Within DFT (LDA), Mg$_{2}$RhAu (P4/mmm) is found to have a formation energy of -0.6 eV/atom.
Within DFT-PBE, BaY$_{4}$In$_{5}$ (P4/mmm) is found to have a formation energy of -0.5 eV/atom.
AlWReO$_{8}$ (P2$_{1}$/m) was studied in DFT-r2SCAN, where its formation energy equals -2.3 eV/atom.
Within DFT-r2SCAN, NaErCl$_{4}$ (P2/c) is found to have a formation energy of -2.5 eV/atom.
TaON (P213) was studied in DFT-r2SCAN, where its formation energy equals -1.9 eV/atom.
Within r2SCAN+rVV10, CsIr$_{2}$Sb$_{2}$ (I4/mmm) is found to have a formation energy of -0.4 eV/atom.
Within DFT-PBE, BaAuSn$_{3}$ (I4mm) is found to have a formation energy of -0.5 eV/atom.
Within DFT-r2SCAN, RbAlGe (P4/nmm) is found to have a formation energy of -0.2 eV/atom.